Simulation summary

Calculations on Cu2ZrSe3 in No. 12 with r2SCAN yield a G-modulus of 24 GPa and an elastic modulus of 63 GPa.